Simulation summary

rev-vdW-DF2 gives the elementary step Si₂Cl₆* → SiCl₂SiCl₃* + Cl* on the Si termination of TaSi₂(101̄2) at 5.2 nm⁻² I precoverage (1.53 nm² surface supercell) (remark: the saddle has no imaginary mode on a rigid slab) a Si-Cl distance in the transition state (breaking bond) of 2.33 Å, a net Bader charge on the adsorbate in the transition state of -0.75 e and a zero-point correction to the forward barrier of -0.03 eV.
rev-vdW-DF2 gives chlorine loss from adsorbed SiCl₂I (SiCl₂I* → SiClI* + Cl*) on the Ni/Si-terminated NiSi(010) slab with bulk axes b < a < c a Si-Cl distance in the transition state (breaking bond) of 2.67 Å, a magnitude of the transition state's imaginary frequency (rigid slab) of 27 cm-1, a net Bader charge on the adsorbate in the transition state of -0.46 e and a zero-point correction to the forward barrier of -0.03 eV.
rev-vdW-DF2 gives SiCl₄* → SiCl₃* + Cl* on tetragonal MoSi₂(112), Si-terminated, 1.8 C₆H₆ nm⁻² precoverage (1.65 nm² surface supercell) a Si-Cl distance in the transition state (breaking bond) of 2.10 Å, a magnitude of the transition state's imaginary frequency (rigid slab) of 98 cm-1, a net Bader charge on the adsorbate in the transition state of -0.35 e and a zero-point correction to the forward barrier of -0.03 eV.